First-principles data

Task: estimate the HSE06 on r2SCAN geometries result for a Zn atom (bonded to 4 O at 1.95 to 2.00 Å) (the lower in coupling of 2 such) in a-InGaZnO (In:Ga:Zn = 5:1:6) (pristine, quenched model 1) (remark: such values missed their lab check; a learned potential made the glass).
Answer: ⁶⁷Zn NMR quadrupolar coupling parameter C_Q -8.0 MHz

Task: estimate the PBEsol result for the tetragonal P42/nmc phase of ZrO2 with La on 6.25% of the cation sublattice, 1.56% of O sites vacant for charge compensation and a further 1.56% vacant without compensation (zero stress, one Zr30La2O62 special quasirandom structure (SQS)) (remark: not checked against measurements).
Answer: pseudocubic short-axis length 5.100 angstrom, pseudocubic lattice parameter b_pc, with a_pc ≤ b_pc ≤ c_pc 5.108 angstrom and longest pseudocubic lattice parameter 5.199 angstrom

Task: estimate the harmonic transition-state theory on RPBE//rev-vdW-DF2 result for the decomposition of adsorbed SiH3N(CH3)2 to adsorbed SiH2N(CH3)2 and adsorbed H on silicon-terminated CoSi2(111) with 16.1 preadsorbed silicon atoms per square nanometer (simulation cell of 1.12 nm² in the surface plane) (remark: may be too fast, as any rise to the separated fragments isn't counted).
Answer: log10 of the reactive sticking probability at 300 °C -13.3

Task: estimate the B2GP-PLYP-D3(BJ)//ωB97X-D3(BJ) result for the gas-phase dissociative electron attachment e⁻ + Hacac → acac⁻ + H (parent molecule: acetylacetone (enol), acac: the neutral radical of the acetylacetonato ligand) (remark: not checked against measurements).
Answer: thermochemical threshold at 0 K 1.24 eV

Task: estimate the transition-state theory on HSE06-D3(BJ)//r2SCAN+rVV10 result for benzenethiol adsorbed on amorphous SiO2 with 4.1 OH per nm² (1.45 nm² cell) (remark: not checked against measurements; one patch of a glass that a learned potential made; the slab has a lower form).
Answer: Arrhenius parameter E_a of molecular desorption at 250 °C 0.99 eV, 150 °C rate constant for desorption as the intact molecule, as log10(k/s⁻¹) 5.6, 250 °C rate constant for desorption as the intact molecule, as log10(k/s⁻¹) 7.9, 350 °C rate constant for desorption as the intact molecule, as log10(k/s⁻¹) 9.4 and 450 °C rate constant for desorption as the intact molecule, as log10(k/s⁻¹) 10.5

Q: What does B3LYP-D4/C-PCM give for the second intermediate in the aqueous cleavage of the Sn-O bond of Sn(OH)3-OZn(OH)(H2O)2 (a cluster model of an oxide of In, Ga, Zn or Sn, such as IGZO or ITO) by HF2⁻ (3 further explicit waters, etchant at 1 mol/L, a path on which the metal first binds the new group; at this point: with the bond whole and a new group other than water on the metal)?
A: The Sn–O_LG distance (LG: leaving group) is 2.457 angstrom, the new Sn–F bond length is 2.058 angstrom and the angle between the newly formed bond and the leaving-group bond is 83 deg.

Task: estimate the ωB97M-V//ωB97X-D3(BJ) result for gaseous V(SH)2 (name: bis(sulfanyl)vanadium).
Answer: ground-state 2S + 1 value 4

Q: What does rev-vdW-DF2 give for SiF3CH3 adsorbed on Si-terminated MnP-type RhSi(011) (axes b < a < c) (remark: this method missed its lab check)?
A: The adsorption energy E_ads (negative = bound) is -0.32 eV and the ΔE_f [CH4(g)/SiH4(g)/HF(g)/H2(g) reference] is -4.19 eV.

Q: What does vdW-DF2 give for AlMe2Cl adsorbed on bare cubic TaN(100), distorted (coverage 0.65 per nm², intact) (remark: the same calculation in r2SCAN+rVV10 missed its lab check; the thin slab distorts; counts from the monomer, though the vapour can be largely dimers; the surface is metastable, as it has a lower form)?
A: The adsorption energy (negative if bound) is -1.99 eV.

Q: What does RPBE give for Pd at the Σ13 symmetric tilt grain boundary of bcc Mo with boundary plane (510) and tilt axis [001] (areal solute density 1/0.76 nm⁻²) (remark: only its sign in r2SCAN was checked against measurements)?
A: The Rice-Wang embrittlement energy per solute atom, signed negative for embrittlers and positive for cohesion enhancers, solute at its lowest-energy site on either fracture surface is -1.18 eV.

Q: What does ωB97M-V/SMD//B3LYP-D4 give for oxidation by aqueous peracetic acid (PAA) of the Ge–Ge bond in germanium modeled as a Ge(OH)3–GeH3 cluster (explicit solvation by 3 extra waters, 1 molar etchant, oxidation in more than one elementary step) (remark: this method missed its lab check; ωB97M-V's barriers for Ge and SiGe are far above those from measured etch rates)?
A: The gas-phase electronic energy component of the Gibbs free energy of activation at 25 °C is 34.0 kJ/mol, the implicit solvation term in ΔG‡ (25 °C) is 16.1 kJ/mol, the ZPE contribution to ΔG‡ at 25 °C is 9.0 kJ/mol, the thermal enthalpy term in the activation free energy at 25 °C is -5.4 kJ/mol and the entropy term (-TΔS) of the free energy barrier at 25 °C is 66.8 kJ/mol.

Task: estimate the scalar-relativistic LDA result for the Tc–Os pair (neutral atoms, isolated) (lowest potential curve found, separated-atom asymptote set to zero) (remark: not checked against measurements; lacks spin-orbit coupling, which matters here).
Answer: interatomic potential energy U(r) at r = 1.1 Å 132.6 eV, interatomic potential energy U(r) at r = 1.2 Å 76.63 eV, interatomic potential energy U(r) at r = 1.3 Å 42.27 eV, interatomic potential energy U(r) at r = 1.4 Å 21.27 eV, interatomic potential energy U(r) at r = 1.5 Å 8.588 eV and interatomic potential energy U(r) at r = 1.6 Å 1.112 eV

Task: estimate the LAK + Boltzmann transport with a constant relaxation time result for Ca2AgSi3 (Fmmm) (r2SCAN-relaxed structure, a < b < c) (remark: the same calculation in r2SCAN missed its lab check on Hall coefficients for a constant mean free path; the mean Hall coefficient's sign depends on the scattering that is assumed; so anisotropic that a polycrystal's value can lie far from the mean).
Answer: normal Hall coefficient at 295 K (low field along a, negative for n-type conduction) -0.729 ×10⁻¹⁰ m³/C, ordinary Hall effect (OHE) coefficient in a weak b-axis magnetic field at 295 K (negative for electrons) -16.2 ×10⁻¹⁰ m³/C, ordinary weak-field Hall coefficient at 295 K with the field along the c axis (negative for electron-like carriers) 21.7 ×10⁻¹⁰ m³/C and ordinary Hall coefficient R_0 in the weak-field limit at 295 K, averaged over directions (negative for electron-like carriers) 1.57 ×10⁻¹⁰ m³/C

Q: What does HSE06 give for vacant O site in amorphous In–Ga–Zn oxide (In:Ga:Zn = 1:1:2) (mean over 7 sites with 1 In + 1 Ga + 2 Zn around the O site, Fermi level at the conduction band minimum, against ½O2) (remark: a learned potential made the glass; not checked against measurements; some of its traps are shallow in r2SCAN, and may ionise in a larger cell)?
A: The defect formation energy, q = 0 is 3.56 eV.

Q: What does HSE06+rVV10 on r2SCAN+rVV10 geometries give for one Mn atom on free-standing monolayer 1T-TiS2 with two S vacancies, one in each face and as close as they can be (remark: the same calculation in r2SCAN+rVV10 missed its lab check; includes a lasting relaxation of the sheet; the empty opening is metastable)?
A: The E_sheet + E_free atom − E_sheet+atom at the most stable site is 2.96 eV, the energy at the top of the pass-through barrier, relative to the atom far from the sheet is -1.53 eV, the energy relative to an adatom on the pristine sheet at its deepest site is -0.03 eV and the transition-state energy for passing through the sheet, relative to an adatom on the pristine sheet is 1.40 eV.

Task: estimate the transition-state theory with Eckart tunneling on r2SCAN-D4//ωB97X-D3(BJ) result for the gas-phase ligand exchange TaCl5 + Al(C2H5)3 → Ta(C2H5)Cl4 + Al(C2H5)2Cl (remark: not checked against measurements; overstated, as the saddle lies below the reactants).
Answer: log10 of the high-pressure-limit rate constant (cm³ molecule⁻¹ s⁻¹) at 100 °C -9.7, log10 of the high-pressure-limit rate constant (cm³ molecule⁻¹ s⁻¹) at 200 °C -10.5, log10 of the high-pressure-limit rate constant (cm³ molecule⁻¹ s⁻¹) at 300 °C -11.4 and log10 of the high-pressure-limit rate constant (cm³ molecule⁻¹ s⁻¹) at 400 °C -12.0